DFT results

Task: estimate the BEEF-vdW result for HfPd5In4 (P4/mmm).
Answer: density of states N(E) averaged over approximately EF ± 0.2 eV 0.360 states/eV per atom

Q: What does DFT-PBEsol give for BaAuGe (P63/mmc)?
A: The density of states N(E) averaged over approximately EF ± 0.4 eV is 0.729 states/eV per atom.